Computed values

With DFT-r2SCAN, we obtain for Ca4SbS2Cl (I4/mmm) a calculated smallest direct gap of 1.569 eV.

With DFT (LDA), we obtain for rhombohedral SnSi5C6 (R3, no. 146) (under uniaxial strain of -3% in the [0001] direction) a calculated smallest direct gap of 2.830 eV.

With r²SCANh, we obtain for orthorhombic MgHg2Te3 (Cmc2_1, no. 36) a calculated smallest direct gap of 1.184 eV.

Calculations on monoclinic Au2HgSiSTe3 (Cm, no. 8) with DFT-HSE06 yield a calculated smallest direct gap of 0.836 eV and a hole mass (harmonic mean over directions) of 0.213 m_e.